Computed values

| Formula | Case | Theory | Remark | Result |
|---|---|---|---|---|
| O vacancy with added NH near the a-HfO2/a-In2O3 interface | 1.0 Å into the amorphous HfO2 from interface 1 | HISS | one site in one model; a lower structure may be missing; the passivant doesn't stay bonded at the defect; its depth differs with its charge; not checked against measurements | defect passivation energy versus isolated N2 and H2 molecules, negative if exothermic, E_F at mid-gap of amorphous In2O3 0.02 eV; passivation energy, NH3 in and H2 out, exothermic < 0, Fermi level at amorphous In2O3 mid-gap 1.24 eV |
| O vacancy with added NH near the interface of amorphous Al2O3 on bixbyite In2O3(001) | 0.1 Å into the amorphous Al2O3 from interface 1 | r2SCAN | one site in one model; a nearby site is lower; a lower state of another sort isn't counted; a lower structure may be missing; not checked against measurements | passivation reaction energy (negative if exothermic) exchanging atoms with N2 molecules and H2 molecules (Fermi level at mid-gap of bixbyite In2O3) 1.46 eV; passivation reaction energy (negative if exothermic) from NH3, releasing H2 (Fermi level at mid-gap of bixbyite In2O3) 2.45 eV |